Simulation summary

| crystal | symmetry | case | functional | average outward movement of the atoms coordinating the defect site [Å] | largest displacement of a host atom [Å] |
|---|---|---|---|---|---|
| WNbGeSi3 | Pm, #6 | neutral vacant W site (Va_W) (next to 4 Ge and 6 Si), supercell of 24 atoms | DFT (PBEsol) | -0.025 | 0.140 |
| MoTaS2Se2 | P-6m2, #187 | neutral vacant S site (Va_S), supercell of 24 atoms | PBE+D3(BJ) | 0.000 | 0.082 |
| NbTaLi2O6 | R3, #146 | neutral vacant O site (Va_O) (site 2 of 2), supercell of 40 atoms | DFT (PBE) | 0.057 | 0.141 |
| TaNbP4 | Cm | neutral Ta-on-Nb antisite, 36-atom cell | DFT (PBEsol) | 0.000 | 0.004 |